{"compound": "a-Si-Sr-O (cation ratio Si:Sr = 84:16)", "method": "r2SCAN+rVV10", "remark": "a learned potential made the glass", "material density [g/cc]": 2.68}